According to HSE06, V_{Al}-Ge_{Al} in 2H-AlN (charge +1, spin 3/2, about Cs symmetry, nucleus: N with 1 Ge at 1.81 Å and 2 Al at 1.85 Å, 3.41 Å from the atom with the most spin) has an isotropic ¹⁴N hyperfine coupling a of 6.11 MHz, an axial ¹⁴N hyperfine coupling b (A∥ = a + 2b) of 2.53 MHz, a quadrupole coupling eQVzz/h of ¹⁴N of 1.95 MHz, a field-gradient asymmetry η of 0.33, a net spin on the atom (in its Voronoi cell) of 0.153 electrons and a net s spin on the atom (in its PAW sphere) of 0.008 electrons. According to PBEsol + Kubo-Greenwood, amorphous Co35Ti65 (melt-quenched, begun with parallel moments, atoms at rest, two spin channels in parallel) (remark: this method missed its lab check on glasses; spin mixing could raise it; a learned potential made the glass) has a residual resistivity of 160 μΩ cm. According to PBEsol, the band of the bend of OH bonded to Zr (2 modes per cell) at the reacting site before the step Zr-O-H* + Hf(NMe2)4 → Zr-O-Hf(NMe2)3* + HNMe2 (earlier: ZrCl4 binds at O-H and loses Cl as HCl, then H2O replaces the grafted group's Cl with OH, releasing HCl (three times)) on Q³ α-cristobalite SiO2(101) surface (4.9 SiOH nm⁻²) (1.6 nm² surface cell) (remark: not checked against measurements; less sure, as it couples to atoms that were held) has an infrared intensity (per cell, field normal to the surface) of 3.9 km/mol. At the LC-ωPBE-D3(BJ)/SMD//B3LYP-D4 level, the aqueous cleavage of the W-O bond of WO2(OH)-OWO2OH (a cluster model of WO3) by acid hydrolysis with H3O⁺ (2 further explicit waters, etchant at 1 mol/L, hydrolysis) (remark: this method missed its lab check; includes the metal's uptake of water; the metal may hold too few waters; forms with a further bridge, which can be much lower, were left out) shows a Gibbs energy of the reactant complex relative to the separated reactants (25 °C) of -9.1 kJ/mol and a Gibbs energy of the product complex relative to the separated reactants (25 °C) of 17.9 kJ/mol.